First-principles data

m-Hf₀.₅Zr₀.₅O₂ (1̄11) slab in vacuum (P21/c, 6 cation layers), Hf and Zr in alternate planes, bare, doped with 1 Be for Hf and 1 O vacancy per 44 Å² cell, dopants in the middle layers | r2SCAN on r2SCAN+rVV10 geometries (remark: not checked against measurements) | Be incorporation energy per Be (wurtzite BeO in, monoclinic HfO₂ out): 3.068 eV per Be | absolute difference in vacuum-level step between the doped and undoped films: 0.35 eV